First-principles data

Compound, Symmetry, System, Theory, Remark, Result
zinc-blende GaP, F-43m, "Sb on P's site, neutral", r2SCAN meta-GGA, -, isotropic on-site force constant of Sb 13.0 eV/Å²
gaseous ZrCl3(Me-amd), -, "name: trichloro(N,N'-dimethylacetamidinato)zirconium", ωB97X-D3(BJ), -, smallest ∠(Cl–Zr–N) 88 °; largest Cl–Zr–N bond angle 143 °; N–Zr–N angle 60 °
"dried amorphous SiO₂ surface with strained, exposed Si and a free OH density of 1.4 nm⁻²", -, "Hf atom (bonded to 4 O, and to O of the surface) of intact adsorbed Hf(OMe)4, adsorption density 0.69 nm⁻²", r2SCAN+rVV10, "one small patch, and a learned potential made the glass; the surface is metastable, as it has a lower form; at best metastable, as a reacted form is lower", "min. Hf-O bond distance 1.90 Å; maximum bond distance r_max(Hf–O) 2.14 Å; Hf–O(surf) bond length 2.07 Å; height along the surface normal, measured from the adsorbate-free slab's topmost heavy atom 1.3 Å"
Pca2_1 ZrO₂ (001) slab in vacuum (6 cation layers), -, "polar axis c, each side gains 2 NH₃ for every 27 Å² cell, face names follow the film's polarization when cut", r2SCAN+rVV10, "not checked against measurements; the film left that phase as it relaxed, and what it became depends on the search", average cation–NH₂ bond length for 2-fold coordinated NH₂ on the negative polar surface 2.21 Å; average QTAIM charge of NH₂ with 2 cation neighbors at the surface with negative polarization charge -0.58 e; mean bond distance to the cation for 1-coordinate NH₃ on the negatively polarised face 2.34 Å; mean atoms-in-molecules (AIM) charge of NH₃ linked to 1 cation on the negatively poled face 0.04 e; average bond length of 2-fold coordinated O at the negative polar surface 1.99 Å; average Bader charge of O bonded to 2 cations at the negative polar face -1.26 e
Ti(N(CH3)2)2(CH3)Cl adsorbed on Al-terminated Al3Ti(110), -, -, rev-vdW-DF2, this method missed its lab check, "formation energy (reference states: Ti(s), CH₄(g), NH₃(g), HCl(g), H₂(g)) 0.04 eV"
tetragonal (P42/nmc) Hf0.5Zr0.5O2 with Sc on 12.5% of the cation sites and compensating vacancies on 3.12% of the O sites, -, "clamped to the polar phase's (111) plane at +2% biaxial strain, in its own lowest orientation, one quasi-random Hf14Zr14Sc4O62 cell", DFT (PBEsol), "not checked against measurements; the tetragonal cell is distorted, and is tetragonal only on average", orientationally averaged ε_∞ 5.21
SiO₂ on biaxially strained Si₀.₅Ge₀.₅(001) (in-plane lattice constant of Si), -, "Si dangling bond (backed by two Si and one Ge, a centre of the Pb family) near the interface, d_int = 0.9 Å (in Si₀.₅Ge₀.₅, from interface #1)", TASK, one site in one model; one charge is only metastable; the same calculation in HSE06 failed its lab check on Si and SiC, thermodynamic charge-state transition energy (+1/0) from the valence band top of Si₀.₅Ge₀.₅ -0.56 eV
rhombohedral lanthanum aluminate, R3̄c, "migration of the Na interstitial, path: the lowest for long-range travel, charge +1", r2SCAN meta-GGA, "rough, as the host's stress is far from linear; not checked against measurements", migration energy E_m at ΔV/V_0 = -1.5% (hydrostatic) 1.259 eV; migration energy E_m at ΔV/V_0 = +1.5% (hydrostatic) 1.168 eV; E_m at +2% biaxial (001) in-plane strain 0.829 eV
Nb3Ga2, P4/mbm, r2SCAN structure, DFT (PBEsol), -, "ρ₀λ product along a (constant mean free path approximation) 23.9 ×10⁻¹⁶ Ω m²; ρ₀λ product along c (constant mean free path approximation) 11.5 ×10⁻¹⁶ Ω m²; resistivity times electron mean free path (same λ for all states, from the directional mean of the conductivity) 17.6 ×10⁻¹⁶ Ω m²"
B2 RhBe, -, -, r2SCAN meta-GGA, not checked against measurements, Rh s-orbital share of the PDOS at E_F 4 %; Rh p-state weight in the summed PDOS at E_F 3 %; Rh-d fraction of the projected DOS at the Fermi energy 83 %; Be s-orbital share of the PDOS at E_F 5 %; Be p-state weight in the summed PDOS at E_F 5 %
gas-phase abstraction pathway from SiH₂Cl₂ + NH₂ to SiHCl₂ + NH₃, -, -, ωB97X-D3(BJ), -, entropy change from separated reactants to the transition state on the doublet potential energy surface at 298 K and 1 bar -124.1 J/(mol K); vibrational zero-point component of Δ‡H on the doublet PES referenced to the separated reactants 1.6 kJ mol⁻¹
fcc-Cu(111)/C40-VSi₂(0001) interface, -, "lowest layer listed first, 3 and 1 surface cells matched, strain within 1.7%, close-packed rows parallel", LDA + Landauer transport, the same calculation in r2SCAN missed its lab check on sharp joins of pure metals; an idealized interface; its magnetic state is unsure, spin-up specific resistance 6.01 fΩ m²; RA_↓ 6.01 fΩ m²